{"formula": "Bi2O2Se", "sg": "I4/mmm", "case": "(101) surface, 7.5 Å film", "xc": "PBE", "IP [eV]": 4.75, "expt.": "Bi2O2Se (I4/mmm): ionisation energy 5.1 eV (n-type, valence band level)"}
{"formula": "MgZn2S2Se", "sg": "P3m1, no. 156", "case": "(11-20) slab, 5.9 Å film", "xc": "PW91", "IP [eV]": 5.91}
{"formula": "Sn4SSe2Te", "sg": "Pm, no. 6", "case": "2D form, 2 layers", "xc": "HSE06@PBE", "remark": "doubtful", "IP [eV]": 4.66}
{"formula": "Al2PSb", "sg": "R3m, no. 160", "case": "(11-20) slab, 8.3 Å film", "xc": "PBE", "IP [eV]": 5.13}
{"formula": "3C-SiC", "sg": "F-43m", "case": "(110) surface, 9.3 Å film, hydrogen-capped", "xc": "vdW-DF", "IP [eV]": 5.39}
{"formula": "HfSnO4 (hafnium tin oxide)", "sg": "Cmmm, no. 65", "case": "(100) slab, 6.7 Å film", "xc": "LDA", "IP [eV]": 7.98}
{"formula": "fluorite SrF2", "sg": "Fm-3m", "case": "(110) surface, 10.0 Å film", "xc": "PBEsol", "IP [eV]": 6.42, "expt.": "SrF2 (Fm-3m): ionisation energy 10.96 eV (printed as work function, Fermi energy plus half the gap)"}
{"formula": "Mg2SSe", "sg": "R3m, no. 160", "case": "(11-20) slab, 14.2 Å film", "xc": "PBE", "IP [eV]": 6.42}
{"formula": "ZnP2", "case": "(001) film, about 14 Å thick, with Sb for the outermost P", "xc": "AM05", "IP [eV]": 4.07}
{"formula": "HfO2 (hafnium oxide)", "sg": "P42/nmc, no. 137", "case": "(100) slab, 10.7 Å film", "xc": "HSE06@PBE", "IP [eV]": 6.90}
{"formula": "SnO2", "sg": "P42/nmc", "case": "(100) surface, 14.4 Å film", "xc": "HSE06", "IP [eV]": 7.64, "expt.": "SnO2 (P42/mnm): ionisation energy 8.6 eV"}
{"formula": "Li2SnN2", "sg": "P-3m1", "case": "(10-11) surface, 10.1 Å film", "xc": "PBE", "IP [eV]": 3.89}
{"formula": "InGaSeTe", "sg": "P3m1, no. 156", "case": "2D form, 1 layer", "xc": "PBE+D3(BJ)", "remark": "doubtful", "IP [eV]": 5.43}
{"formula": "hexagonal ZnTe", "sg": "P63mc, no. 186", "case": "(10-10) slab, 7.4 Å film", "xc": "PBEsol", "IP [eV]": 5.20, "expt.": "ZnTe (F-43m): ionisation energy 5.79 eV"}
{"formula": "zincblende CdSe", "case": "(110) slab, 8.6 Å film", "xc": "PBEsol+D3(BJ)", "IP [eV]": 5.71, "expt.": "CdSe (phase not stated): ionisation energy 6.62 eV (single crystal, (110) face, 1x1 surface)"}
{"formula": "alpha-quartz SiO2", "sg": "P3221", "case": "(0001) surface, 7.3 Å film", "xc": "PBEsol", "IP [eV]": 8.51, "expt.": "SiO2 (amorphous): ionisation energy 9.4 eV"}